crystal & space group & system & theory & POP share of the total electron scattering rate at 600 K (pure crystal) [%] & polar optical phonon scattering rate of electrons in the pure crystal at 600 K [per ps] & n-type electrical conductivity from AMSET at a carrier density of 10¹⁹ cm⁻³ and T = 600 K [S/cm] & deformation potential constant E1 for electrons [eV] & high-frequency dielectric constant ε∞ used in the AMSET calculation & static relative permittivity supplied to AMSET \\
\hline
Cu3TaTe4 & P-43m & temperature: 600, carriers: electrons, doping: 19 & DFT (r2SCAN) & 76 & 25.0 & 38 & 2.0 & 8.4 & 8.8 \\